Calculated properties

Formula & Space group & Case & Theory & Result \\
\hline
tetragonal CaRhNiSi2 (100) & I-4m2 & 4.0 Å thick film & PBEsol & density of states within about 0.2 eV of the Fermi level 0.574 states/eV per atom \\
trigonal CdHg2ZnS4 & P3m1 & point defect Ga(Cd), sublattice concentration 1/4 & r²SCAN & lattice constant a 4.068 Å; lattice constant c 13.47 Å; mean distance from the doped site to its 4 nearest neighbours 2.332 Å; change in volume per atom -0.202 % \\